Calculated properties

formula & symmetry & functional & remark & ΔH_mix relative to Ag2CuAl (P4/mmm) and Ag2CuIn (P4/mmm) [meV atom⁻¹] \\
\hline
Ag6Cu3Al2In & C2/m, monoclinic & r²SCAN+D3(BJ)-ATM & doubtful: it includes the strain energy of another functional's geometry & 7.421 \\